First-principles data

compound & symmetry & system & lab value & functional & result \\
\hline
La4ZrSi2O12 & R-3 & -1.6% biaxial strain in the (0001) plane & - & r2SCAN & lattice parameter a 5.333 Å; c-axis length 26.83 Å; calculated density 6.747 g/cm^3; average distance from each atom to its closest neighbor 1.949 Å; shortest Si–X distance (X in the first shell) 1.744 Å; longest center-to-vertex distance in the Si coordination polyhedron 1.851 Å \\
Br2FeNiP2 & Pm, no. 6 & under an applied pressure of 3 GPa & - & PBEsol & lattice parameter a 5.162 Å; unit cell dimension b 3.355 Å; c-axis length 5.582 Å; calculated density 5.782 g/cm^3; average distance from each atom to its closest neighbor 2.243 Å; shortest Ni–X distance (X in the first shell) 2.176 Å \\
GaIn2O6Sc & R3, no. 146 & - & - & PBE & lattice parameter a 5.386 Å; c-axis length 14.43 Å; calculated density 6.053 g/cm^3; average distance from each atom to its closest neighbor 2.051 Å; shortest Sc–X distance (X in the first shell) 2.070 Å; longest center-to-vertex distance in the Sc coordination polyhedron 2.202 Å \\
CrCuK4S4 & I222, no. 23 & - & - & PBEsol & lattice parameter a 5.995 Å; unit cell dimension b 6.575 Å; c-axis length 12.65 Å; calculated density 2.666 g/cm^3; average distance from each atom to its closest neighbor 2.643 Å; shortest S–X distance (X in the first shell) 2.282 Å \\
Ag2AuCuIn & R3m, no. 160 & - & - & r2SCAN & lattice parameter a 2.971 Å; c-axis length 34.20 Å; calculated density 11.26 g/cm^3; average distance from each atom to its closest neighbor 2.791 Å \\
MgTe3Zn2 & P-4m2, no. 115 & - & - & PBEsol & lattice parameter a 4.362 Å; c-axis length 18.71 Å; calculated density 5.017 g/cm^3; average distance from each atom to its closest neighbor 2.671 Å; shortest Mg–X distance (X in the first shell) 2.764 Å; longest center-to-vertex distance in the Mg coordination polyhedron 2.768 Å \\
Mo3Nb3W & R3m, no. 160 & (0001) biaxial strain, ε = +3% & - & r2SCAN & lattice parameter a 3.169 Å; c-axis length 42.76 Å; calculated density 10.05 g/cm^3; average distance from each atom to its closest neighbor 2.702 Å; shortest Nb–X distance (X in the first shell) 2.713 Å; longest center-to-vertex distance in the Nb coordination polyhedron 3.169 Å \\
Mo2NbW2 & Fmmm, no. 69 & (100) biaxial strain, ε = +1% & - & PBEsol & lattice parameter a 3.138 Å; unit cell dimension b 4.520 Å; c-axis length 22.66 Å; calculated density 13.48 g/cm^3; average distance from each atom to its closest neighbor 2.723 Å; shortest Nb–X distance (X in the first shell) 2.751 Å \\
Al4La3O12Y & Im-3m, no. 229 & - & - & PBEsol & lattice parameter a 7.504 Å; calculated density 6.332 g/cm^3; average distance from each atom to its closest neighbor 2.030 Å \\
PdRh & R-3m, no. 166 & (0001) biaxial strain, ε = +2.25% & - & PBEsol & lattice parameter a 2.773 Å; c-axis length 26.06 Å; calculated density 12.02 g/cm^3; average distance from each atom to its closest neighbor 2.664 Å; shortest Pd–X distance (X in the first shell) 2.711 Å; longest center-to-vertex distance in the Pd coordination polyhedron 2.773 Å \\
Mn2P & P-62m & no spin & Mn2P (Fe2P type, P-62m): a = 6.081, c = 3.46 Å, density 6.32 g/cm³ & PBEsol & lattice parameter a 5.599 Å; c-axis length 3.532 Å; calculated density 7.319 g/cm^3; average distance from each atom to its closest neighbor 2.206 Å \\
O4SiTi & Cmmm, no. 65 & (001) biaxial strain, ε = +1% & - & PBE & lattice parameter a 6.357 Å; unit cell dimension b 6.423 Å; c-axis length 2.787 Å; calculated density 4.083 g/cm^3; average distance from each atom to its closest neighbor 1.846 Å; shortest Ti–X distance (X in the first shell) 1.924 Å \\
Nb2CAs MAX phase & P63/mmc & +0.75% biaxial strain in the (0001) plane & unstrained Nb2CAs (MAX phase, P63/mmc): a = 3.31, c = 11.9 Å; unstrained Nb2CAs (P63/mmc): density 8.05 g/cm³ & r2SCAN & lattice parameter a 3.369 Å; c-axis length 11.80 Å; calculated density 7.809 g/cm^3; average distance from each atom to its closest neighbor 2.349 Å; shortest As–X distance (X in the first shell) 2.677 Å; longest center-to-vertex distance in the As coordination polyhedron 2.677 Å \\
C5CrTa4 & R-3m, no. 166 & (10-10) biaxial strain, ε = -0.5% & - & PBEsol & lattice parameter a 3.129 Å; c-axis length 37.04 Å; calculated density 13.32 g/cm^3; average distance from each atom to its closest neighbor 2.168 Å; shortest C–X distance (X in the first shell) 2.095 Å; longest center-to-vertex distance in the C coordination polyhedron 2.233 Å \\
ordered CdSe0.25Te0.75 & R3m, no. 160 & - & - & PBEsol & lattice parameter a 4.522 Å; c-axis length 44.27 Å; calculated density 5.791 g/cm^3; average distance from each atom to its closest neighbor 2.744 Å \\
O8Ru3W & R-3, no. 148 & (0001) biaxial strain, ε = +2.4% & - & PBEsol & lattice parameter a 6.997 Å; c-axis length 8.314 Å; calculated density 8.691 g/cm^3; average distance from each atom to its closest neighbor 1.994 Å; shortest W–X distance (X in the first shell) 1.986 Å; longest center-to-vertex distance in the W coordination polyhedron 1.986 Å \\